{"compound": "KBaPO4", "space_group": "Pnma", "system": "electrons", "method": "r²SCAN+SOC", "Seebeck coefficient at 900 K (doping 1e+18 per cm³) [μV/K]": -546, "Seebeck coefficient at 900 K (doping 1e+19 per cm³) [μV/K]": -349, "Seebeck coefficient at 900 K (doping 1e+20 per cm³) [μV/K]": -166}
{"compound": "Ta2CrB2", "space_group": "P4/mbm", "method": "PBEsol+SOC", "highest phonon energy [meV]": 86}